Task: estimate the DFT-LDA result for ordered Ge₀.₅Si₂.₅N₄ [I-4] (+2% biaxial strain in the (110) plane) (remark: doubtful).
Answer: hole conductivity effective mass (directional harmonic mean) 1.325 m_0

Q: What does rVV10 give for Ge₂As₂Te₅ [P-3m1] (-1.2% biaxial strain in the (0001) plane)?
A: The hole conductivity effective mass (directional harmonic mean) is 0.134 m_0.

Task: estimate the DFT (PBEsol) result for In2GaN3 [Cm] (-1.5% biaxial strain in the (010) plane, other dimensions held).
Answer: hole conductivity effective mass (directional harmonic mean) 0.151 m_0, E_strained − E_unstrained 7.435 meV/atom and average in-plane normal stress (+ tensile, − compressive) -5.605 GPa

Q: What does DFT-LDA give for PbZn3S4 [P3m1]?
A: The hole conductivity effective mass (directional harmonic mean) is 0.534 m_0.

Q: What does DFT (PBE) give for MoSTe [R3m]?
A: The hole conductivity effective mass (directional harmonic mean) is 0.853 m_0.

Q: What does SCAN give for LuGaO₃ [P6₃/mmc] (on the lattice of LuAlO3)?
A: The hole conductivity effective mass (directional harmonic mean) is 1.188 m_0.

Task: estimate the r2SCAN meta-GGA result for Mg₄SnSeTe₄ [R3m].
Answer: hole conductivity effective mass (directional harmonic mean) 0.580 m_0

Task: estimate the r2SCAN meta-GGA result for Ga₂AlN₃ [P6₃mc].
Answer: hole conductivity effective mass (directional harmonic mean) 0.610 m_0

Q: What does PBE+D3(BJ) give for ordered In₀.₇₅Ga₀.₂₅Se [P3m1] (remark: doubtful: the gap is so narrow that the bands may be inverted)?
A: The hole conductivity effective mass (directional harmonic mean) is 0.102 m_0.

Task: estimate the DFT (PBE) result for Y2Al3BN6 [Cm] (at 1.5 GPa) (remark: doubtful).
Answer: hole conductivity effective mass (directional harmonic mean) 3.615 m_0

Task: estimate the GLLB-SC result for SnBr₄ [P2₁/c] (at 4 GPa).
Answer: hole conductivity effective mass (directional harmonic mean) 0.824 m_0

Task: estimate the vdW-DF-cx result for CdBeSSe [P3m1].
Answer: hole conductivity effective mass (directional harmonic mean) 0.361 m_0